Within hybrid DFT (HSE06), interstitial Ar in HfZrO4 (P-1) (an ordered alloy) (remark: this charge state isn't settled) is found to have a shortest Ar–O bond length, q = +2 of 2.48 Å, a shortest Ar–O bond length, q = 0 of 2.35 Å and a shortest Ar–O bond length, q = -1 of 2.39 Å.